First-principles data

sodium niobium oxide (space group Pmn2_1) by r2SCAN → density 4.60 g/cm³; vs experiment: NaNbO3 (lueshite, Pbcm): density 4.44 g/cm³
Ba4CaInAl5 (space group P-6m2) by r2SCAN → field gradient Vzz (Ca) -0.46 ×10²¹ V/m², field gradient's asymmetry (Ca) 0.00, quadrupole coupling size (Ca) 0.453 MHz, highest NQR line (Ca) 0.097 MHz, field gradient Vzz (In) 4.87 ×10²¹ V/m², field gradient's asymmetry (In) 0.00
V5Ru6In (space group Immm) by r2SCAN → magnetic moment 0.29 μB per atom
Ca2Ni6BP (space group R-3m) by r2SCAN → resistivity times mean free path along worst axis 20.2 ×10⁻¹⁶ Ω m²
calcium zirconium oxide (space group R3c) by GW (G0W0 from r²SCAN) → calculated band gap 6.73 eV
Ba4LaCrTi4O15 (space group Cmmm) by r²SCAN+U → volume 12.6 Å³ per atom
Na3Li3MnI8 (space group R-3m) by r²SCAN+U+rVV10 → electron density of states mass 1.5 m_e, effective density of conduction states at 300 K 4.5e+19 per cm³, distance to the next conduction band of its spin 0.00 eV, hole mass 1.6 m_e, hole density of states mass 2.3 m_e, effective density of valence states at 300 K 8.9e+19 per cm³
La6Rh2N (space group P2_1/c) by r2SCAN → volume 27.9 Å³ per atom
CsCaPuBr6 (space group P-31c) by r²SCAN+rVV10 → sizes of spin moments (with spin-orbit coupling, Pu) 4.64 μB, net spin moment (with spin-orbit coupling) 4.86 μB per formula unit
K2Er4Cu4S9 (space group C2/m) by r2SCAN → distance to the next valence band 0.01 eV
Rh2SbTe3 (space group Pm) by r2SCAN → bulk modulus 105 GPa
tungsten dibromide dioxide (space group Cc) by r²SCAN+rVV10 → electron mass (along c) 0.32 m_e, electron mass (along b) 0.58 m_e
Rh3PdAl4 (space group P4/mmm) by r2SCAN → states at the Fermi level per eV per atom of its element (Rh 4d) 0.39, states at the Fermi level per eV per atom of its element (Pd 4d) 0.27, states at the Fermi level per eV per atom of its element (Al 3p) 0.19
La3RuGa (space group Pnma) by r2SCAN → plasma frequency 1.84 eV, rms Fermi velocity 2.43 ×10⁵ m/s, resistivity times mean free path 38.9 ×10⁻¹⁶ Ω m², lowest plasma frequency 1.42 eV, highest plasma frequency 2.38 eV, resistivity times mean free path along best axis 23.8 ×10⁻¹⁶ Ω m²
LiTlZrF6 (space group P-31c) by r2SCAN → field gradient Vzz (Zr) 1.92 ×10²¹ V/m², field gradient's asymmetry (Zr) 0.00, quadrupole coupling size (Zr) 8.16 MHz, highest NQR line (Zr) 2.45 MHz, field gradient Vzz (F) 2.11 ×10²¹ V/m², field gradient's asymmetry (F) 0.35
YZrCu4Si4 (space group P4/mmm) by r2SCAN → interband ε2 (3 eV) 13, interband ε2 (5 eV) 10
K3Na3CoF8 (space group R-3m) by r²SCAN+U → formation energy -2.82 eV per atom
Y12Pd6Al (space group Im-3) by r2SCAN → nearest neighbours (Y–Pd) 2.70 Å, nearest neighbours (Y–Al) 3.47 Å
NpHTeI (space group R3m) by r²SCAN+rVV10 → formation energy -0.93 eV per atom
Co(O2)F2 (space group P2/c) by r²SCAN+U+rVV10 → elastic constant (C11) 22.5 GPa, elastic constant (C12) 8.7 GPa, elastic constant (C13) 9.1 GPa, elastic constant (C22) 81.1 GPa, elastic constant (C23) 28.4 GPa, elastic constant (C33) 82.8 GPa
Rb2KH3 (space group Immm) by r²SCAN+rVV10 → electron density of states mass 1.0 m_e, effective density of conduction states at 300 K 2.6e+19 per cm³, distance to the next conduction band 0.70 eV, hole mass 1.3 m_e, hole density of states mass 4.0 m_e, effective density of valence states at 300 K 2e+20 per cm³
B5H9 (space group I4mm) by r²SCAN with spin–orbit coupling → valence spin splitting 0.00 meV, conduction spin splitting 0.00 meV
Ti3NiIr2GaAl2 (space group Amm2) by r2SCAN (remark: metallic, and in good metals electrons carry most of the heat) → bulk over shear modulus 1.94, longitudinal sound speed 5.91 km/s, transverse sound speed 3.27 km/s, mean sound speed 3.64 km/s, Debye temperature 443 K, minimum lattice thermal conductivity 1.2 W/(m K)
ThMgGe2 (space group I4/mmm) by r2SCAN → states at the Fermi level 0.088 per eV per atom